Crystal; Symmetry; Functional; Bulk modulus K [GPa]
tetragonal Pt₃IrMg₄; P4/mmm; r2SCAN meta-GGA; 142
monoclinic CrLa₂O₆; C2/c; r2SCAN meta-GGA; 109
La5SnBi4; I4/m; r2SCAN+rVV10; 52
HoIrSi3; I4mm; r2SCAN meta-GGA; 141
Ag2Au2Bi; C2/m; r2SCAN meta-GGA; 96
rhombohedral Al₃RuSc₂; R3̄m; r2SCAN meta-GGA; 122
hexagonal Ag₂La; P6/mmm; r2SCAN meta-GGA; 59
tetragonal ordered Ta₀.₇₅Nb₀.₂₅; P4/mmm; r2SCAN meta-GGA; 196